Calculated properties

Formula, Symmetry, Case, Theory, Calculated band gap [eV], expt.
Ta3NbW2Ru2, "Pmm2, orthorhombic", -, HISS+SOC, 0.00, -
La3YAl8, "P3m1, trigonal", -, vdW-DF-C09, 0.00, -
Ba6Co2NiGe3, Cm, -, PBEsol+DMFT, 0.00, -
Co2NiCdN, "P4/mmm, tetragonal", -, r²SCAN+SOC, 0.00, -
Sn3Mg3S5Te, "P3m1, trigonal", -, PBEsol, 0.00, -
HfPt2Ga, "P6_3/mmc, hexagonal", -, HSEsol, 0.00, -
Hf5S3Se5Te2, P3m1, +4.5% biaxial strain in the (0001) plane, HISS, 0.86, -
TiCoSi, "P-62m, hexagonal", -, r²SCAN+SOC, 0.00, -
GaAlAsBi, "P3m1, trigonal", on the lattice of GaAlAsSb, HSE06, 0.00, -
AlPbO3, P-31m, +1% uniaxial strain along [11-20], r2SCAN, 0.50, -
Ca4S3Se, P4/mmm, at 0.5 GPa, PBE0-1/3, 4.50, -
HfZr2GeO8, P2/m, -, N12, 2.48, -
Hf2ZrTi3N6, "C2/m, monoclinic", -, WC, 0.00, -
Cu4P, I4/m, on the lattice of Cu4As, HSE06, 0.00, -
scheelite-type zirconium(IV) silicate, -, "+2.4% biaxial strain in the (001) plane, other dimensions held", DD-PBE0, 6.35, unstrained ZrSiO4 (amorphous): band gap = 6.0 eV
RaSrSeTe, R3m, -, HSE06, 2.58, -